Computed values

According to r²SCAN, Be substituting for Cd at the I2 intrinsic stacking fault on (0001) in cadmium sulfide [#186] (q = 0) (remark: not checked against measurements) has an E_seg at the site nearest the fault plane, negative for binding of -0.006 eV, a ΔE_seg (most favorable site near the fault, negative = segregation favored) of -0.015 eV and a Δγ per 1% of sites (dilute random solution estimate) of -0.6 mJ/m².
According to PBEsol on r2SCAN geometries, Au replacing Ir at the peak of the γ-surface path for a 1/6[11-2] displacement on (111) in iridium [#225] (remark: not checked against measurements) has an E_seg at the site nearest the fault plane, negative for binding of -0.316 eV.
According to r2SCAN (VASP), Sb solute atom at an As lattice site, coherent TB on (111), in gallium arsenide [#216] (rotation twin, q = 0) (remark: not checked against measurements) has an E_seg at the site nearest the fault plane, negative for binding of -0.019 eV.
At the RPBE on rescaled rev-vdW-DF2 geometries level, Si-terminated TaSi2(10-12) with one Ta atom 0.8 Å below the surface replaced by As (As moves off-site on relaxation) (remark: the same calculation in rev-vdW-DF2 missed its lab check on pure metals; reference state: metastable, as a structure with a displaced host atom lies lower) shows a segregation energy relative to the equivalent site 4.2 Å below the surface (negative if this site is favored) of -2.75 eV.
According to BEEF-vdW on rescaled rev-vdW-DF2 geometries, Br substituting for one Si atom in the outermost atomic layer of Si-terminated IrSi(011) (Br relaxes to an off-site position, axes chosen so that b < a < c) (remark: the same calculation in rev-vdW-DF2 missed its lab check on pure metals; reference state: a whole plane shifted sideways, so it may depend on the slab's size) has a segregation energy relative to the equivalent site 4.5 Å below the surface (negative if this site is favored) of -3.24 eV.
According to PBEsol on r2SCAN geometries, W on Rh's site at the top of the slip by 1/6[11-2] on (111) in Rh [Fm-3m] (remark: not checked against measurements) has an E_seg at the site nearest the fault plane, negative for binding of 0.066 eV and a ΔE_seg (most favorable site near the fault, negative = segregation favored) of -0.136 eV.
At the HSE06 on r2SCAN geometries (VASP) level, interstitial H at the extrinsic stacking fault on (111) in Si [Fd-3m] (charge +1) (remark: not checked against measurements) shows a ΔE_seg (most stable site in or adjacent to the fault, < 0 if bound) of -0.049 eV.
At the PBEsol on r2SCAN geometries level, Al substituting for Zn at the I1 intrinsic stacking fault on (0001) in zinc oxide [#186] (q = +1) (remark: not checked against measurements) shows a dopant segregation energy at the site closest to the fault plane, taken from the side of the polar fault with the lower dopant energy, negative values meaning segregation is favored of 0.026 eV and a dopant segregation energy at the most favorable site near the fault, taken from the side of the polar fault with the lower dopant energy, negative values meaning segregation is favored of 0.005 eV.
According to PBEsol on rescaled r2SCAN geometries (VASP), substitutional S on the P site at the (111) intrinsic stacking fault in aluminum phosphide [#216] (q = +1) (remark: not checked against measurements; uncertain by about 0.005 eV from the potential step across the fault) has a dopant segregation energy at the site closest to the fault plane, taken from the side of the polar fault with the lower dopant energy, negative values meaning segregation is favored of 0.046 eV and a dopant segregation energy at the most favorable site near the fault, taken from the side of the polar fault with the lower dopant energy, negative values meaning segregation is favored of 0.001 eV.
At the PBEsol on r2SCAN geometries level, S solute atom at an N lattice site, coherent TB on (111), in boron nitride [#216] (rotation twin, q = +1) (remark: not checked against measurements) shows a dopant segregation energy at the site closest to the fault plane, taken from the side of the polar fault with the lower dopant energy, negative values meaning segregation is favored of -0.104 eV.
According to PBEsol on rescaled r2SCAN geometries (VASP), Pb on Ge's site at the intrinsic stacking fault on (111) in Ge [Fd-3m] (charge 0) (remark: not checked against measurements) has an E_seg at the site nearest the fault plane, negative for binding of -0.047 eV.
At the PBEsol on r2SCAN geometries level, aluminum on a nickel site at an antiphase domain boundary lying on (112) in nickel monoaluminide [#221] (displacement vector 1/2[11-1]) (remark: not checked against measurements) shows an E_seg at the site nearest the fault plane, negative for binding of -1.055 eV.
At the r²SCAN level, Te on Ru's site at the coherent twin boundary on (10-12) in Ru [P63/mmc] (remark: not checked against measurements; the reference site may not be converged) shows a segregation energy at the smaller site in the fault plane (negative = bound) of -0.502 eV.
According to r²SCAN, Mo replacing Ta at the peak of the γ-surface path for a 1/2[1-11] displacement on (110) in tantalum [#229] (remark: not checked against measurements) has an E_seg at the site nearest the fault plane, negative for binding of 0.221 eV, a ΔE_seg (most favorable site near the fault, negative = segregation favored) of 0.004 eV and a Δγ per 1% of sites (dilute random solution estimate) of 11.4 mJ/m².
According to RPBE on r2SCAN geometries, Co on Nb's site at the top of the slip by 1/2[1-11] on (110) in Nb [Im-3m] (remark: not checked against measurements; this method finds another magnetic state) has an E_seg at the site nearest the fault plane, negative for binding of 0.035 eV and a ΔE_seg (most favorable site near the fault, negative = segregation favored) of 0.026 eV.
At the r²SCAN level, substitutional Mo on the Ag site at the (111) intrinsic stacking fault in silver [#225] (remark: not checked against measurements) shows an E_seg at the site nearest the fault plane, negative for binding of 0.022 eV and a ΔE_seg (most favorable site near the fault, negative = segregation favored) of 0.002 eV.
According to PBEsol on r2SCAN geometries, platinum on an aluminum site at an antiphase domain boundary lying on (110) in AlIr [#221] (displacement vector 1/2[1-11], after lateral displacement from the ideal structure) (remark: not checked against measurements; the reference site may not be converged) has an E_seg at the site nearest the fault plane, negative for binding of -0.327 eV.
According to PBEsol on rescaled r2SCAN geometries (VASP), B_C at the (0001) double Shockley stacking fault (2SSF) of type (6,2) in silicon carbide [#186] (4H, Zhdanov sequence towards the Si face, q = -1) (remark: not checked against measurements; uncertain by about 0.01 eV from the potential step across the fault) has an energy change on moving the guest from a bulk cubic site on its lower-energy side of the polar fault to the site nearest the fault plane (negative if bound) of 0.172 eV and an energy change on moving the guest from a bulk cubic site on its lower-energy side of the polar fault to the lowest-energy site near the fault (negative if bound) of 0.109 eV.
According to PBEsol on r2SCAN geometries, Mg solute atom at an Pt lattice site, coherent TB on (111), in platinum [#225] (remark: not checked against measurements) has an E_seg at the site nearest the fault plane, negative for binding of 0.005 eV and a ΔE_seg (most favorable site near the fault, negative = segregation favored) of -0.050 eV.
At the r2SCAN (VASP) level, substitutional Ti on the In site at the (111) intrinsic stacking fault in indium arsenide [#216] (q = +1) (remark: not checked against measurements; uncertain by about 0.005 eV from the potential step across the fault) shows a dopant segregation energy at the site closest to the fault plane, taken from the side of the polar fault with the lower dopant energy, negative values meaning segregation is favored of -0.051 eV.
At the r²SCAN level, Sn on Ga's site at the coherent twin boundary on (111) in GaSb [F-43m] (a rotation twin, charge +1) (remark: not checked against measurements) shows a dopant segregation energy at the site closest to the fault plane, taken from the side of the polar fault with the lower dopant energy, negative values meaning segregation is favored of -0.033 eV.
According to PBEsol on r2SCAN geometries, Sb on Mo's site at the top of the slip by 1/2[1-11] on (110) in Mo [Im-3m] (remark: not checked against measurements; the reference site may not be converged) has an E_seg at the site nearest the fault plane, negative for binding of -0.821 eV.
At the HSE06 on r2SCAN geometries level, S solute atom at an Se lattice site, coherent TB on (111), in zinc selenide [#216] (rotation twin, q = 0) (remark: not checked against measurements) shows an E_seg at the site nearest the fault plane, negative for binding of 0.000 eV and a ΔE_seg (most favorable site near the fault, negative = segregation favored) of 0.000 eV.
At the RPBE on r2SCAN geometries level, V on Al's site at the antiphase boundary on (110) in RhAl [Pm-3m] (with a shift of 1/2[1-11], after sliding sideways from the ideal structure) (remark: not checked against measurements; the guest's magnetic state differs between sites) shows an E_seg at the site nearest the fault plane, negative for binding of -0.478 eV.
At the r2SCAN (VASP) level, Te on Au's site at the intrinsic stacking fault on (111) in Au [Fm-3m] (remark: not checked against measurements) shows an E_seg at the site nearest the fault plane, negative for binding of -0.135 eV.
At the RPBE on r2SCAN geometries level, V_W at the maximum of the generalized stacking fault energy curve for 1/2[11-1] slip on (112) in tungsten [#229] (remark: not checked against measurements; may be too low, as whole planes slid) shows an E_seg at the site nearest the fault plane, negative for binding of -1.847 eV.
At the PBEsol on r2SCAN geometries level, Fe solute atom at an Cd lattice site, coherent TB on (111), in cadmium telluride [#216] (rotation twin, q = +1) (remark: not checked against measurements) shows a dopant segregation energy at the site closest to the fault plane, taken from the side of the polar fault with the lower dopant energy, negative values meaning segregation is favored of 0.000 eV.
According to rev-vdW-DF2, substitutional Ga at a top-layer Si site of Co/Si-terminated CoSi(100) (remark: this method missed its lab check on pure metals) has a segregation energy relative to the equivalent site 4.4 Å below the surface (negative if this site is favored) of -0.43 eV.
At the RPBE on r2SCAN geometries level, the ruthenium monovacancy at the (110) glide plane, sheared to the GSFE peak for [001] slip, in ruthenium aluminide [#221] (remark: not checked against measurements; the reference site may not be converged; the straight path's top, though a path that relaxes sideways is lower) shows an E_seg at the site nearest the fault plane, negative for binding of -0.605 eV.
At the r2SCAN+rVV10 on rescaled rev-vdW-DF2 geometries level, a single Ta-for-Ti substitution in the uppermost atomic plane of Ti(0001) (remark: the same calculation in rev-vdW-DF2 missed its lab check on pure metals; magnetic, but relaxed without spin; reference state: magnetic, but relaxed without spin) shows a segregation energy relative to the equivalent site 4.5 Å below the surface (negative if this site is favored) of 0.09 eV.
According to PBEsol on r2SCAN geometries, Ga replacing Cu at the peak of the γ-surface path for a 1/6[11-2] displacement on (111) in copper [#225] (remark: not checked against measurements) has an E_seg at the site nearest the fault plane, negative for binding of -0.058 eV.
At the r2SCAN (VASP) level, substitutional Ca on the Ga site at the (111) intrinsic stacking fault in gallium phosphide [#216] (q = -1) (remark: not checked against measurements; uncertain by about 0.005 eV from the potential step across the fault) shows a dopant segregation energy at the site closest to the fault plane, taken from the side of the polar fault with the lower dopant energy, negative values meaning segregation is favored of -0.196 eV.